Computed values

| Crystal | Symmetry | System | Method | Remark | Result |
|---|---|---|---|---|---|
| amorphous-phase SiO2, θ(F) = 4.1 nm⁻² | - | ligand transfer F* + HBr → Br* + HF, which hands Br to a top Si atom (originally bonded to 3 O and 1 F), cell area 1.45 nm² | ωB97M-V//r2SCAN+rVV10 | r2SCAN+rVV10 missed its lab check on barriers; one patch of a glass that a learned potential made; the surface is metastable, as it has a lower form | barrier height measured from the adsorbed state 2.05 eV; relative energy of the transition state, with the separated reactants as zero 1.70 eV; transition-state energy relative to the adsorbed products 1.25 eV; effective activation energy E_a,eff (largest uphill climb from any state to a later one, desorption included) 2.05 eV |
| gaseous In(SiCl3)F2 | - | - | ωB97X-D3(BJ) | - | dipole moment μ 3.48 D |
| amorphous Ga2O3 (a-Ga2O3) | - | O atom (bonded to 3 Ga at 1.84 to 1.87 Å), melt-quench model no. 8, without defects | LAK on r2SCAN geometries | such values missed their lab check; a learned potential made the glass | ¹⁷O quadrupolar coupling constant C_Q 3.66 MHz |
| interstitial N near the interface of amorphous HfO2 on amorphous In3GaZn2O8 | - | 0.6 Å into the amorphous In3GaZn2O8 from interface 2, bonded to 2 O at charge +3, bonded to 2 Hf + 1 In + 1 O at charge -1 | r²SCAN | one site in one model; shallow levels aren't counted; includes a wider rearrangement of the stack; a more oxidized form may be more stable | energetically favored charge state with the Fermi level at the top of the valence band of amorphous In3GaZn2O8 3 e; q at E_F = E_CBM of amorphous In3GaZn2O8 0.00 e |
| antimony-doped silicon cluster model SiF3–SbH2 undergoing Si–Sb bond cleavage by OH⁻ (aq) | - | plus 3 explicit H2O, etchant conc. 1 M, proceeding associatively | ωB97M-V/SMD//B3LYP-D4 | this method missed its lab check | ΔE‡_elec(gas) contribution to ΔG‡ (25 °C) 21.2 kJ mol⁻¹; contribution of implicit solvation to the free energy of activation at 25 °C 36.8 kJ mol⁻¹; zero-point correction to the Gibbs free energy barrier at 25 °C -17.1 kJ mol⁻¹; thermal enthalpy term ΔH‡_therm of the Gibbs energy of activation at 25 °C -0.7 kJ mol⁻¹; −TΔ‡S (25 °C) -1.3 kJ mol⁻¹ |
| reaction Rh(CH2CHCHCH2)(Cp)* → Rh(CH2CHCHCH2)* + (Cp)* on Rh(111) | - | - | RPBE//rev-vdW-DF2 | an adsorbate's ring lies on the surface, and has nearly left its metal; the saddle has no imaginary mode on a rigid slab; the top lies below the separated reactants or products | energy barrier for the surface reaction from the adsorbed initial state -0.03 eV |
| amorphous Ga-Zn oxide (Ga:Zn = 5:1) | - | Ga atom (bonded to 4 O; 3.73 Å from the defect) at an O vacancy (charge +2; the missing O was bonded to 2 Ga and 1 Zn; nearest metals Ga at 2.0 Å, Ga at 2.1 Å, Zn at 2.5 Å, Ga at 3.6 Å and Zn at 3.7 Å) | LAK on r2SCAN geometries | such values missed their lab check; a learned potential made the glass | C_Q(⁷¹Ga) -19.4 MHz |
| reaction Ru(dmpd)2* → Ru(dmpd)* + dmpd* on Ru(0001) precovered with 5.0 O per nm² | - | 1.59 nm² cell, dmpd: 2,4-dimethylpentadienyl | rev-vdW-DF2 | this method missed its lab check on clean surfaces' barriers; any barrier to entering the layer is left out; DFT didn't follow the whole path | E_a,app (from the gas-phase reactant) -0.68 eV |
| cobalt interstitial in amorphous GeSe | - | charge q = -1, E_F − E_VBM = E_g/2, mean of the per-cell minimum-energy sites | DD-PBE0 on r2SCAN geometries | not checked against measurements; a learned potential made the glass; an electronic state is unsure | E_sol (ref. free Co atom) -4.20 eV |
| Nb3B4 | Immm | - | PBEsol | not checked against measurements | a-axis Drude plasma energy squared 39.5 eV²; bb component of the squared intraband plasma frequency, (ħω_p,bb)² 32.5 eV²; ħ²ω_p² (Drude, E ∥ c) 29.7 eV² |
| clean GaP(110) | - | reaction Mg (adatom) + Ga (top layer) → Mg (top layer) + Ga (adatom) (an adatom's exchange into the top layer), 1.25 nm² cell | r2SCAN+rVV10 | not checked against measurements | ΔE‡_rev 1.17 eV |
| clean hexagonal La2O3(0001) | - | etch step *OH + *OH → *O + H2O(g) (H2O forming from OH and a neighbouring OH; once the site has reacted with 2 HF), in-plane cell area of 1.20 nm² | r2SCAN+rVV10 | not checked against measurements; other bonds change too; the initial surface may have a lower form | ΔE for the reaction giving separated products 1.32 eV; reaction energy with the products still on the surface, before desorption 0.51 eV |